Simulation summary

| formula | symmetry | system | expt. | theory | remark | total magnetic moment per atom [μ_B/atom] |
|---|---|---|---|---|---|---|
| ScMnCo | Imma, no. 74 | +1.12% shear deformation between [010] and [001] | - | DFT (PBEsol) | not the ground state | 0.39 |
| Cd$_3$Pr | R$\bar{3}$m, no. 166 | biaxially strained by +2% in the (0001) plane, cell otherwise fixed | - | DFT-LDA | - | 0.00 |
| Li$_2$Mn$_3$GaO$_8$ | R$\bar{3}$m, no. 166 | at p = 8 GPa | - | r2SCAN meta-GGA | - | 0.57 |
| TaMnRuAl | F$\bar{4}$3m, no. 216 | biaxially strained by -1.5% in the (001) plane | - | DFT (PBE) | - | 0.24 |
| EuZnTe$_2$ | R$\bar{3}$m, no. 166 | - | - | DFT (PBE) | - | 1.73 |
| CeTe$_3$ | - | two-dimensional crystal, ε$_{biax}$ = -1% in plane | - | DFT-LDA | doubtful | 0.17 |
| CoCu | C2/m, no. 12 | - | - | DFT (PBE) | - | 0.82 |
| Cu2HgSiO4 | P-3m1 | - | - | RPBE | doubtful: the run may have ended in a false, metastable or unconverged electronic or spin state | 0.00 |
| MnFeSe2 | P-4m2 | - | - | DFT (PBE) | - | 0.78 |
| SrCo$_4$InO$_7$ | Cmc2$_1$, no. 36 | - | - | r2SCAN meta-GGA | - | 0.06 |
| VO$_2$ | I4$_1$/amd, no. 141 | - | - | WC | - | 0.33 |
| Na$_2$FeP$_2$O$_7$ | P$\bar{4}$2$_1$m, no. 113 | - | - | r2SCAN meta-GGA | - | 0.00 |
| Rb$_2$K$_2$Mn$_3$O$_6$ | C2/m, no. 12 | - | - | r2SCAN meta-GGA | - | 0.85 |
| CdSn$_3$Cu$_2$O$_6$ | P4mm, no. 99 | - | - | HSE06 hybrid DFT | - | 0.07 |
| CaMnO$_3$ | Pm$\bar{3}$m, no. 221 | at p = 7.5 GPa | - | mBJ | - | 0.00 |
| SrMnGaF$_7$ | C2, no. 5 | - | - | PBE+U | - | 0.00 |
| cubic TbH$_2$ | - | - | - | LAK | not the ground state | 2.04 |
| MoW$_6$Co | P$\bar{6}$m2, no. 187 | - | - | DFT (PBEsol) | - | 0.09 |
| ordered Na$_{0.5}$Li$_{0.5}$CrO$_2$ | P2, no. 3 | - | - | r2SCAN meta-GGA | - | 0.00 |
| VSn$_2$S$_6$ | P$\bar{3}$m1, no. 164 | - | - | DFT-LDA | - | 0.11 |
| MnCu$_3$ | Cmmm, no. 65 | -1.5% [010] uniaxial strain | - | DFT (PBE) | not the ground state | 0.91 |
| RuNi2Cu2 | C2/m | +3% biaxial strain in the (100) plane | - | DFT-LDA | - | 0.13 |
| TaFe$_2$ | Fd$\bar{3}$m, no. 227 | - | - | DFT (PBE) | - | 0.77 |
| rock-salt GdN | - | biaxially strained by -0.5% in the (110) plane | unstrained GdN (Fm-3m): saturation moment per atom 3.3 μB (0 K) | DFT (PBE) | - | 3.50 |
| MnSb2F12 | - | sheet, +1.5% uniaxial strain in its plane, at right angles to a shortest lattice vector, other dimensions held | - | DFT (PBEsol) | - | 0.33 |
| Mn$_2$FePd$_9$ | P4/mmm, no. 123 | - | - | DFT (PBE) | - | 1.13 |
| Ca$_2$Fe$_2$PbO$_7$ | Cmc2$_1$, no. 36 | - | - | PBE+U | - | 0.00 |
| VZn$_2$Ge | P4/mmm, no. 123 | constrained to the HfZn$_2$Ge lattice | - | r2SCAN meta-GGA | - | 0.54 |
| MnCl$_2$ | P$\bar{3}$m1, no. 164 | - | - | r²SCAN+rVV10 | not the ground state | 1.67 |
| Fe$_6$PtCo | P4/mmm, no. 123 | biaxially strained by +1.5% in the (110) plane | - | DFT (PBEsol) | - | 2.26 |
| VNiP | Pnma, no. 62 | - | - | DFT (PBE) | - | 0.00 |
| V$_2$RuFe | P4/mmm, no. 123 | - | - | DFT (PBE) | - | 0.31 |